DFT results

According to PET-MAD-S 1.6 (machine-learned potential), the Hf(Y) defect in Sc₂Y in P-3m1 (substitution level 1/9) has a substitutional energy of 0.2 eV.

At the r²SCAN+D3(BJ) level, a neutral Mg vacancy (8-fold site) in MgCuAs in Pnma (48-atom cell, from the pure elements) (remark: doubtful) shows a formation enthalpy of 1.2 eV.